Calculated properties

1. clean tungsten (110) surface, reaction HfCp(NMe2)3 → Hf(C5H5)(NMe2)2* + NMe2* (HfCp(NMe2)3 = (cyclopentadienyl)tris(dimethylamido)hafnium) at a full inhibitor layer of pyrrole (bound by pyrrole → C4H4N* + ½ H2; 4.7 per nm²), less one molecule per cell,, surface cell area 1.48 nm², p = 10 Pa: transition-state theory on rev-vdW-DF2//r2SCAN+rVV10 (remark: not checked against measurements; from a constrained structure, not a true saddle; the inhibitors move aside, over an unknown barrier; with estimated vibrations) log10 of the rate constant of the reaction from the adsorbed state in s⁻¹ (250 °C) -16.5
2. a-Al2O3 slab with 7.2 surface OH per nm², reaction O-[C4H12NSi]* + MoO2Cl2 → O-MoOCl2(O[C4H12NSi])* at a full inhibitor layer of bis(dimethylamino)dimethylsilane (bound by SiMe2(NMe2)2 + H* → SiC4H12N* + C2H7N; 1.8 per nm²), less one molecule per cell,, surface cell area 1.11 nm², p = 10 Pa: transition-state theory on rev-vdW-DF2//r2SCAN+rVV10 (remark: not checked against measurements; an unconfirmed saddle; one patch of a glass that a learned potential made; other bonds change too; the slab has a lower form; with estimated vibrations) log10 of the rate constant of the reaction from the adsorbed state in s⁻¹ (400 °C) 4.4
3. amorphous SiO2 with 4.1 OH per nm², reaction Mo(CO)6 → Mo(CO)5* + CO at a full inhibitor layer of butyltrihydroxysilane (bound by Si(nBu)(OH)3 + H* → SiC4H11O2* + H2O; 2.8 per nm²), less one molecule per cell,, 1.45 nm² cell, gas at 10 Pa: transition-state theory on rev-vdW-DF2//r2SCAN+rVV10 (remark: not checked against measurements; an unconfirmed saddle; one patch of a glass that a learned potential made; the slab has a lower form; with estimated vibrations) log10 of the rate constant of the reaction from the adsorbed state in s⁻¹ (250 °C) -1.1
4. clean molybdenum (110) surface, reaction PhCOOH → C7H5O2* + H* (by C-H scission; PhCOOH = benzoic acid), surface cell area 1.12 nm², p = 10 Pa: transition-state theory on rev-vdW-DF2//r2SCAN+rVV10 (remark: this method missed its lab check on sticking probabilities; with estimated vibrations) log10 of the rate constant of the reaction from the adsorbed state in s⁻¹ (250 °C) 5.0
5. clean ruthenium (0001) surface, reaction Ru(tmm)(CO)3 → Ru(tmm)(CO)3* (between the inhibitors; Ru(tmm)(CO)3 = tricarbonyl(trimethylenemethane)ruthenium) at a full inhibitor layer of (dimethylamino)trimethylsilane (bound by SiMe3(NMe2) → SiC5H14N* + ½ H2; 1.9 per nm²), surface cell area 1.57 nm², p = 10 Pa: transition-state theory on rev-vdW-DF2//r2SCAN+rVV10 (remark: not checked against measurements; from a constrained structure, not a true saddle; the inhibitors move aside, over an unknown barrier; the top may be a constrained point on the way into the layer; with estimated vibrations) log10 of the rate constant of the reaction from the adsorbed state in s⁻¹ (250 °C) 1.2
6. a-Si3N4 slab terminated by NH2 (4.3 nm⁻²) and NH (4.3 nm⁻²), reaction RuO4 → RuO4* (in which the surface's Si-N bond parts) at a full inhibitor layer of acetic acid (bound by AcOH + NH2* → C2H3O2* + NH3; 4.3 per nm²), surface cell area 1.16 nm², p = 10 Pa: transition-state theory on rev-vdW-DF2//r2SCAN+rVV10 (remark: not checked against measurements; from a constrained structure, not a true saddle; its edge-sharing tetrahedra may be unusually reactive; its electronic state is in doubt; one patch of a glass that a learned potential made; the slab has a lower form; with estimated vibrations) log10 of the rate constant of the reaction from the adsorbed state in s⁻¹ (250 °C) -29.3
7. a-HfO2 slab with 6.7 surface OH per nm², reaction HfCl4 → HfCl3* + Cl* at a full inhibitor layer of hexanethiol (bound by HexSH + OH* → C6H13S* + H2O; 4.2 per nm²), less one molecule per cell,, surface cell area 1.19 nm², p = 10 Pa: transition-state theory on HSE06-D3(BJ)//r2SCAN+rVV10 (remark: not checked against measurements; an unconfirmed saddle; one patch of a glass that a learned potential made; with estimated vibrations) log10 of the rate constant of the reaction from the adsorbed state in s⁻¹ (250 °C) 1.8